{"compound": "hexagonal ScCuIn", "space_group": "P6_3/mmc", "system": "neutral vacant Cu site (Va_Cu), 36-atom supercell, elemental reference states", "method": "BEEF-vdW", "remark": "doubtful: it includes the strain energy of another functional's geometry", "formation energy [eV]": 0.91}
{"compound": "rhombohedral NbBSe", "space_group": "R-3m", "system": "neutral vacant Se site (Va_Se), 24-atom supercell, elemental reference states", "method": "rev-vdW-DF2", "formation energy [eV]": 2.44}
{"compound": "triclinic K2Cu3Ge5O14", "space_group": "P-1", "system": "neutral vacant O site (Va_O) (site 1 of 7), 48-atom supercell, elemental reference states", "method": "DFT-PBEsol", "remark": "doubtful", "formation energy [eV]": 2.42}
{"compound": "Au5Ag", "space_group": "Amm2", "system": "neutral Au vacancy (site 3 of 5), 36-atom cell, Ag-rich", "method": "DFT-PBEsol", "formation energy [eV]": 0.78}
{"compound": "Tl2VF6", "space_group": "Fm-3m", "system": "neutral V vacancy, 36-atom cell, from the pure elements", "method": "DFT-r2SCAN", "remark": "doubtful: the reference from which the result counts may be unsound", "formation energy [eV]": 9.98}
{"compound": "monoclinic GaAl5As5Sb", "space_group": "Pm", "system": "neutral vacant As site (Va_As) (site 4 of 5), 48-atom supercell, elemental reference states", "method": "LAK", "remark": "doubtful: it includes the strain energy of another functional's geometry", "formation energy [eV]": 4.49}
{"compound": "orthorhombic TiHf2NbO8", "space_group": "Cmm2", "system": "neutral Nb antisite on the Hf site (Nb_Hf) (site 1 of 2), 24-atom supercell, elemental reference states", "method": "DFT-PBEsol", "formation energy [eV]": 2.50}
{"compound": "Zr2Sn3S10", "space_group": "P-3m1", "system": "neutral Sn vacancy (site 1 of 2), 45-atom cell, from the pure elements", "method": "DFT (LDA)", "remark": "doubtful: it includes the strain energy of another functional's geometry", "formation energy [eV]": 3.19}
{"compound": "monoclinic BaSrTiSe4", "space_group": "P2_1/m", "system": "neutral vacant Ti site (Va_Ti), 28-atom supercell, elemental reference states", "method": "r²SCAN+D3(BJ)-ATM+SOC", "remark": "doubtful: it includes the strain energy of another functional's geometry", "formation energy [eV]": 6.02}
{"compound": "monoclinic Sc4SbS2", "space_group": "P2_1/m", "system": "neutral vacant Sc site (Va_Sc) (4-fold site), 28-atom supercell, elemental reference states", "method": "DFT-PBEsol", "remark": "doubtful: it relaxed to a cell whose proportions differ from the given one's by over 8%", "formation energy [eV]": 2.06}
{"compound": "hexagonal YCu3Al2", "space_group": "P6/mmm", "system": "neutral vacant Al site (Va_Al), 54-atom supercell, elemental reference states", "method": "DFT-r2SCAN", "formation energy [eV]": 1.87}
{"compound": "rhombohedral BaScB2O6", "space_group": "R-3", "system": "neutral vacant Ba site (Va_Ba), 40-atom supercell, elemental reference states", "method": "DFT-r2SCAN", "formation energy [eV]": 11.37}
{"compound": "cubic Sc2Co6B", "space_group": "Fm-3m", "system": "neutral vacant B site (Va_B), 36-atom supercell, elemental reference states", "method": "DFT-HSE06", "remark": "doubtful: it includes the strain energy of another functional's geometry", "formation energy [eV]": -10.38}
{"compound": "trigonal Pd3AgCu2", "space_group": "P-3m1", "system": "neutral vacant Ag site (Va_Ag), 54-atom supercell, elemental reference states", "method": "PET-MAD-S 1.6 (machine-learned potential)", "formation energy [eV]": 0.86}
{"compound": "tetragonal TiV2MoO10", "space_group": "P4", "system": "neutral vacant O site (Va_O) (next to 1 Mo and 1 V), 28-atom supercell, elemental reference states", "method": "DFT-r2SCAN", "formation energy [eV]": 4.30}
{"compound": "trigonal HfOsP", "space_group": "P31m", "system": "neutral vacant Os site (Va_Os), 27-atom supercell, elemental reference states", "method": "DFT-r2SCAN", "formation energy [eV]": 0.73}
{"compound": "monoclinic Li3LuBr6", "space_group": "C2", "system": "neutral vacant Br site (Va_Br) (site 2 of 3), 30-atom supercell, elemental reference states", "method": "vdW-DF-cx", "remark": "doubtful: it includes the strain energy of another functional's geometry", "formation energy [eV]": 4.61}
{"compound": "orthorhombic In2GaP3", "space_group": "Pmm2", "system": "neutral In antisite on the P site (In_P) (site 1 of 4), 24-atom supercell, elemental reference states", "method": "SCAN+rVV10", "remark": "doubtful: it includes the strain energy of another functional's geometry", "formation energy [eV]": 2.56}
{"compound": "ZrTi2SnSe8", "system": "neutral vacant Se site (Va_Se) (next to 1 Sn and 2 Ti) in a sheet, 24-atom supercell, elemental reference states", "method": "DFT-PBEsol", "formation energy [eV]": 0.79}
{"compound": "tetragonal Ti2CrIr", "space_group": "P4/mmm", "system": "neutral Ti antisite on the Ir site (Ti_Ir), 32-atom supercell, elemental reference states", "method": "DFT-r2SCAN", "formation energy [eV]": 2.69}
{"compound": "monoclinic CsAgAu2Se2", "space_group": "C2/m", "system": "neutral Au antisite on the Cs site (Au_Cs), 36-atom supercell, elemental reference states", "method": "vdW-DF", "remark": "doubtful: it includes the strain energy of another functional's geometry", "formation energy [eV]": 4.37}
{"compound": "orthorhombic Ti5Ge3", "space_group": "Fmmm", "system": "neutral interstitial H (H_i), 32-atom supercell, Ti-rich conditions", "method": "MS-PBEl", "remark": "doubtful: it includes the strain energy of another functional's geometry", "formation energy [eV]": -0.92}
{"compound": "hexagonal gadolinium(III) hydride", "space_group": "P-3c1", "system": "neutral vacant H site (Va_H) (9-fold site), 24-atom supercell, Gd-rich conditions", "method": "PET-OMat-S (machine-learned potential)", "formation energy [eV]": -0.09}
{"compound": "trigonal Y2Cu2GeSn", "space_group": "P3m1", "system": "neutral vacant Y site (Va_Y) (site 1 of 2), 24-atom supercell, elemental reference states", "method": "DFT (LDA)", "remark": "doubtful: it includes the strain energy of another functional's geometry", "formation energy [eV]": 3.91}
{"compound": "monoclinic Sc3RhZn8", "space_group": "Cm", "system": "neutral vacant Sc site (Va_Sc) (next to 1 Rh, 3 Sc and 12 Zn), 36-atom supercell, elemental reference states", "method": "DFT-PBEsol", "formation energy [eV]": 2.29}
{"compound": "orthorhombic Y5Ni2Sn", "space_group": "Fmmm", "system": "neutral vacant Y site (Va_Y) (14-fold site), 32-atom supercell, elemental reference states", "method": "DFT-PBEsol", "formation energy [eV]": 1.42}
{"compound": "monoclinic ordered PtGe0.5Si0.5", "space_group": "P2_1/m", "system": "neutral vacant Si site (Va_Si), 32-atom supercell, elemental reference states", "method": "DFT-r2SCAN", "formation energy [eV]": 1.17}
{"compound": "rhombohedral MgFeSn2O6", "space_group": "R3", "system": "neutral Sn self-interstitial (Sn_i), 40-atom supercell, elemental reference states", "method": "DFT-r2SCAN", "remark": "doubtful: the reference from which the result counts may be unsound", "formation energy [eV]": 5.22}
{"compound": "In6P2As3Sb", "space_group": "P-4m2", "system": "neutral In vacancy (site 2 of 3), 24-atom cell, from the pure elements", "method": "DFT-r2SCAN", "formation energy [eV]": 2.64}
{"compound": "monoclinic Ti3SiO8", "space_group": "Cm", "system": "neutral vacant O site (Va_O) (site 6 of 8), 36-atom supercell, elemental reference states", "method": "r²SCAN+rVV10", "remark": "doubtful: it includes the strain energy of another functional's geometry", "formation energy [eV]": 5.42}
{"compound": "rhombohedral Ga6AlAs7", "space_group": "R3", "system": "neutral vacant As site (Va_As) (site 1 of 3), 42-atom supercell, elemental reference states", "method": "r²SCAN+rVV10", "remark": "doubtful: it includes the strain energy of another functional's geometry", "formation energy [eV]": 3.99}
{"compound": "triclinic V8GaC4", "space_group": "P-1", "system": "neutral vacant vanadium site (Va_V) (site 4 of 4), 26-atom supercell, elemental reference states", "method": "DFT-HSE06", "remark": "doubtful: it includes the strain energy of another functional's geometry", "formation energy [eV]": 4.31}